Simulation summary

According to r2SCAN ΔSCF, a complex of a phosphorus dopant on a selenium site and interstitial hydrogen (P(Se)–Hᵢ) in 2H-WSe₂ (2H polytype, at the measured lattice, charge 0, atom: W with 1 P at 2.38 Å and 5 Se at 2.52 to 2.54 Å, 2.4 Å from the defect) (remark: such values missed their lab check, which had only other elements) has a core-level W 4f binding-energy shift (relative to the perfect crystal) of -0.14 eV, an initial-state part of the W 4f shift (relative to the perfect crystal) of -0.17 eV and a final-state (screening) part of the W 4f shift (relative to the perfect crystal) of 0.03 eV.